As2GaIn, primary As recoil, CuAu-ordered zinc blende lattice, site with 2 Ga and 2 In neighbours, 144-atom simulation cell at 0 K, 11.9 eV recoil launched along [1 -0.03 0.14], 47° from the nearest bond direction, its line passing 1.8 Å from the Ga atom 4.5 Å in front, single trajectory
functional: r²SCAN molecular dynamics
distance of the struck atom from its site (at 678.45 fs): 3.14 Å

hafnium oxide, primary Hf recoil, baddeleyite-type P2_1/c (a < b < c, β = 99°), 7-fold coordinated by O, 192 atoms, T = 0 K, PKA direction ~3° from a bond line, directed away from the bonded atom, 16° from the direction toward a bonded neighbour, 68° from c, passing 0.6 Å from the O atom 2.1 Å ahead, one run at E_PKA = 61.6 eV
functional: r²SCAN molecular dynamics
distance of the struck atom from its site (at 8.2 fs): 0.66 Å
distance of the struck atom from its site (at 12.42 fs): 0.97 Å
distance of the struck atom from its site (at 18.38 fs): 1.36 Å
distance of the struck atom from its site (at 27.21 fs): 1.85 Å
distance of the struck atom from its site (at 42.11 fs): 2.50 Å
distance of the struck atom from its site (at 61.87 fs): 3.11 Å